Within PET-OMat-S (machine-learned potential), ScCoSn in Fmmm is found to have an E_form of -0.3 eV atom⁻¹.
Ti4Al2CN in P-3m1 was studied in PET-OMAD-S (machine-learned potential), where its E_form equals -1.0 eV atom⁻¹.
GeSiO4 in Cmmm was studied in WC (remark: doubtful: it includes the strain energy of another functional's geometry), where its E_form equals -2.1 eV atom⁻¹.
Ti3IrSi4 in Pm was studied in SevenNet-l3i5 (machine-learned potential), where its E_form equals -0.7 eV atom⁻¹.
Ge2Sb2S5 in Cm was studied in PET-OMat-S (machine-learned potential), where its E_form equals -0.2 eV atom⁻¹.
Within r2SCAN, Ti2CrWC4 in R-3m (remark: doubtful: it includes the strain energy of another functional's geometry) is found to have an E_form of -0.5 eV atom⁻¹.
Within PBE, a sheet of HfSeTe in P3m1 (1 layer) (remark: doubtful: it includes the strain energy of another functional's geometry) is found to have an E_form of -1.1 eV atom⁻¹.
Within SevenNet-l3i5+D3(BJ) (machine-learned potential), AlInGa4N6 in Cm is found to have an E_form of -0.6 eV atom⁻¹.
FeCoPtNi in Pmmm was studied in PBEsol, where its E_form equals -0.1 eV atom⁻¹.
As measured, CuInTe2 (I-42d) has a formation enthalpy of -107.1 kJ/mol. Within RPBE, copper indium telluride in P3m1 (remark: doubtful: it includes the strain energy of another functional's geometry) is found to have an E_form of -0.3 eV atom⁻¹.
Within PBEsol, a sheet of C4AsP3Te2 is found to have an E_form of 0.7 eV atom⁻¹.
Experimentally, NiAs (P63/mmc) has a formation enthalpy of -73.3 kJ/mol (298.15 K). nickeline (NiAs) in P63/mmc was studied in r2SCAN, where its E_form equals -0.3 eV atom⁻¹.
Within AM05, K2TaNbO6 in P4/mmm is found to have an E_form of -2.6 eV atom⁻¹.
Sn2SSe3 in Pm was studied in MACE-MPA-0+D3(BJ) (machine-learned potential), where its E_form equals -0.4 eV atom⁻¹.
Within LDA, CeFe2Si2 in I4/mmm is found to have an E_form of -0.8 eV atom⁻¹.
Within PBE+D3(BJ), Mg2ZnO3 in C2/m (remark: doubtful: it includes the strain energy of another functional's geometry) is found to have an E_form of -2.3 eV atom⁻¹.